Calculations on orthorhombic HgNaI (Cmcm) with r²SCAN+rVV10, for the best-conducting or the mean polarisation yield an interband onset energy (interband ε₂ = 1, best-conducting or average polarisation) of 0.39 eV and a first plasmon energy Ep (best-conducting or mean polarisation) of 1.08 eV.
Calculations on orthorhombic WI2F6 (Fmm2) with r²SCAN, for the best-conducting or the mean polarisation yield an interband onset energy (interband ε₂ = 1, best-conducting or average polarisation) of 0.58 eV.
Calculations on 1T-TaS2 (P-3m1) (wavelength: 1550, thickness: 10) with r²SCAN, for the best-conducting or the mean polarisation yield an interband onset energy (interband ε₂ = 1, best-conducting or average polarisation) of 0.68 eV.
Calculations on cubic BiMgLi2 (Fm-3m) with r²SCAN+rVV10, for the best-conducting or the mean polarisation yield an interband onset energy (interband ε₂ = 1, best-conducting or average polarisation) of 1.31 eV and a first plasmon energy Ep (best-conducting or mean polarisation) of 1.38 eV.
Calculations on hexagonal PdCoO2 (P6_3/mmc) with r²SCAN, for the best-conducting or the mean polarisation yield an interband onset energy (interband ε₂ = 1, best-conducting or average polarisation) of 0.71 eV and a first plasmon energy Ep (best-conducting or mean polarisation) of 8.37 eV.
With r²SCAN+rVV10, for the best-conducting or the mean polarisation, we obtain for alpha-MoSi2 an interband onset energy (interband ε₂ = 1, best-conducting or average polarisation) of 0.79 eV.
With r²SCAN, for the best-conducting or the mean polarisation, we obtain for KSrSb2O6 (Fm-3m) an interband onset energy (interband ε₂ = 1, best-conducting or average polarisation) of 4.28 eV and a first plasmon energy Ep (best-conducting or mean polarisation) of 2.12 eV.
With r²SCAN, for the best-conducting or the mean polarisation, we obtain for hexagonal AlSrGe (P-6m2) an interband onset energy (interband ε₂ = 1, best-conducting or average polarisation) of 0.80 eV and a first plasmon energy Ep (best-conducting or mean polarisation) of 12.57 eV.
With r²SCAN, for the best-conducting or the mean polarisation, we obtain for tetragonal AgLi4H3 (I4mm) an interband onset energy (interband ε₂ = 1, best-conducting or average polarisation) of 0.31 eV and a first plasmon energy Ep (best-conducting or mean polarisation) of 2.07 eV.
With r²SCAN+rVV10, for the best-conducting or the mean polarisation, we obtain for BaZnSbF (P4/nmm) an interband onset energy (interband ε₂ = 1, best-conducting or average polarisation) of 1.99 eV.
With r²SCAN+rVV10, for the best-conducting or the mean polarisation, we obtain for hexagonal CuCaSb (P6_3/mmc) an interband onset energy (interband ε₂ = 1, best-conducting or average polarisation) of 1.42 eV.
Calculations on trigonal ScCl2 (P-3m1) with r²SCAN+rVV10, for the best-conducting or the mean polarisation yield an interband onset energy (interband ε₂ = 1, best-conducting or average polarisation) of 5.37 eV and a first plasmon energy Ep (best-conducting or mean polarisation) of 2.34 eV.
Calculations on tetragonal TeI4F2 (I4/mmm) with r²SCAN, for the best-conducting or the mean polarisation yield an interband onset energy (interband ε₂ = 1, best-conducting or average polarisation) of 4.42 eV and a first plasmon energy Ep (best-conducting or mean polarisation) of 3.51 eV.
Calculations on cubic SnCu4Mg (F-43m) with r²SCAN, for the best-conducting or the mean polarisation yield an interband onset energy (interband ε₂ = 1, best-conducting or average polarisation) of 0.61 eV.
Calculations on trigonal BiY2I2 (P-3m1) with r²SCAN+rVV10, for the best-conducting or the mean polarisation yield an interband onset energy (interband ε₂ = 1, best-conducting or average polarisation) of 1.25 eV and a first plasmon energy Ep (best-conducting or mean polarisation) of 1.19 eV.
Calculations on rhombohedral Ba2P (R-3m) with r²SCAN+rVV10, for the best-conducting or the mean polarisation yield an interband onset energy (interband ε₂ = 1, best-conducting or average polarisation) of 1.42 eV and a first plasmon energy Ep (best-conducting or mean polarisation) of 0.88 eV.
With r²SCAN+rVV10, for the best-conducting or the mean polarisation, we obtain for rhombohedral HgCa2N (R-3m) an interband onset energy (interband ε₂ = 1, best-conducting or average polarisation) of 0.45 eV and a first plasmon energy Ep (best-conducting or mean polarisation) of 1.84 eV.
With r²SCAN, for the best-conducting or the mean polarisation, we obtain for BaGaSi (P-6m2) an interband onset energy (interband ε₂ = 1, best-conducting or average polarisation) of 0.69 eV and a first plasmon energy Ep (best-conducting or mean polarisation) of 11.34 eV.
With r²SCAN, for the best-conducting or the mean polarisation, we obtain for rhombohedral Sr2N (R-3m) an interband onset energy (interband ε₂ = 1, best-conducting or average polarisation) of 1.48 eV and a first plasmon energy Ep (best-conducting or mean polarisation) of 1.24 eV.
Calculations on trigonal Cu2H (P-3m1) with r²SCAN, for the best-conducting or the mean polarisation yield an interband onset energy (interband ε₂ = 1, best-conducting or average polarisation) of 1.01 eV and a first plasmon energy Ep (best-conducting or mean polarisation) of 2.48 eV.
Calculations on tetragonal PbCa3F4 (P4/mmm) with r²SCAN+rVV10, for the best-conducting or the mean polarisation yield an interband onset energy (interband ε₂ = 1, best-conducting or average polarisation) of 3.16 eV and a first plasmon energy Ep (best-conducting or mean polarisation) of 2.47 eV.
With r²SCAN+rVV10, for the best-conducting or the mean polarisation, we obtain for rhombohedral ScNa2H4 (R-3m) an interband onset energy (interband ε₂ = 1, best-conducting or average polarisation) of 1.04 eV and a first plasmon energy Ep (best-conducting or mean polarisation) of 2.33 eV.
Calculations on hexagonal LuTe (P-6m2) with r²SCAN+rVV10, for the best-conducting or the mean polarisation yield an interband onset energy (interband ε₂ = 1, best-conducting or average polarisation) of 1.35 eV and a first plasmon energy Ep (best-conducting or mean polarisation) of 0.88 eV.
Calculations on rhombohedral KBaB2H8 (R-3m) with r²SCAN+rVV10, for the best-conducting or the mean polarisation yield an interband onset energy (interband ε₂ = 1, best-conducting or average polarisation) of 0.57 eV and a first plasmon energy Ep (best-conducting or mean polarisation) of 2.34 eV.
Calculations on orthorhombic W2PbO2Cl6 (Immm) with r²SCAN+rVV10, for the best-conducting or the mean polarisation yield an interband onset energy (interband ε₂ = 1, best-conducting or average polarisation) of 0.31 eV and a first plasmon energy Ep (best-conducting or mean polarisation) of 2.22 eV.
With r²SCAN, for the best-conducting or the mean polarisation, we obtain for orthorhombic Lu3B2N4 (Immm) an interband onset energy (interband ε₂ = 1, best-conducting or average polarisation) of 0.35 eV and a first plasmon energy Ep (best-conducting or mean polarisation) of 15.12 eV.
Calculations on monoclinic WOBr2 (C2/m) with r²SCAN+rVV10, for the best-conducting or the mean polarisation yield an interband onset energy (interband ε₂ = 1, best-conducting or average polarisation) of 3.08 eV and a first plasmon energy Ep (best-conducting or mean polarisation) of 2.45 eV.
Calculations on ZrCl3 (P63/mcm) with r²SCAN+D4, for the best-conducting or the mean polarisation yield an interband onset energy (interband ε₂ = 1, best-conducting or average polarisation) of 0.43 eV.
Calculations on rhombohedral Au3Cs (R-3m) (wavelength: 633, thickness: 10) with PBEsol, for the best-conducting or the mean polarisation yield an interband onset energy (interband ε₂ = 1, best-conducting or average polarisation) of 1.33 eV.
Calculations on monoclinic PdLi2Cl5 (C2/m) with r²SCAN+rVV10, for the best-conducting or the mean polarisation yield an interband onset energy (interband ε₂ = 1, best-conducting or average polarisation) of 1.94 eV and a first plasmon energy Ep (best-conducting or mean polarisation) of 2.89 eV.
With r²SCAN, for the best-conducting or the mean polarisation, we obtain for orthorhombic AuPb2SrO6 (Cmmm) an interband onset energy (interband ε₂ = 1, best-conducting or average polarisation) of 0.39 eV and a first plasmon energy Ep (best-conducting or mean polarisation) of 1.38 eV.